{"compound": "InB6As7", "space_group": "R3, #146", "method": "WC", "formation energy from the elements [eV/atom]": 0.09}
{"compound": "Sc3ZrPd2", "space_group": "P4/mmm, #123", "method": "DFT-HSE06", "formation energy from the elements [eV/atom]": -0.68}
{"compound": "CaTaNbIr3", "space_group": "I4/mmm, #139", "method": "DFT-PBEsol", "formation energy from the elements [eV/atom]": -0.40}
{"compound": "K2PbF2I4", "space_group": "I4/mmm", "method": "DFT (LDA)", "remark": "doubtful: it includes the strain energy of another functional's geometry", "formation energy from the elements [eV/atom]": -1.57}
{"compound": "HfTi2PdNi3Sb4", "space_group": "Pm, #6", "method": "MACE-MPA-0 (machine-learned potential)", "formation energy from the elements [eV/atom]": -0.48}
{"compound": "VPtGa", "space_group": "P63/mmc", "method": "DFT-HSE06", "remark": "not the ground state; doubtful", "formation energy from the elements [eV/atom]": -0.56}
{"compound": "Ti2C", "space_group": "P-3m1", "method": "DFT-r2SCAN", "formation energy from the elements [eV/atom]": -0.75}
{"compound": "ordered Sn0.375Ge0.625", "space_group": "P-43m, #215", "method": "DFT-r2SCAN", "formation energy from the elements [eV/atom]": 0.04}
{"compound": "HfTaFe4", "space_group": "P-3m1, #164", "method": "DFT-PBEsol", "remark": "doubtful", "formation energy from the elements [eV/atom]": -0.30}
{"compound": "PdCo2PtGe2", "space_group": "Amm2", "method": "DFT-HSE06", "remark": "doubtful: it includes the strain energy of another functional's geometry", "formation energy from the elements [eV/atom]": -0.37}
{"compound": "RbLiHgTe2", "space_group": "I-4m2, #119", "method": "AM05", "formation energy from the elements [eV/atom]": -0.83}
{"compound": "U2O2Cl5", "space_group": "Cmmm, #65", "method": "DFT-r2SCAN", "formation energy from the elements [eV/atom]": -2.54, "measured": "U2O2Cl5 (phase not stated): formation enthalpy -2197.4 kJ/mol (single crystal, 298 K)"}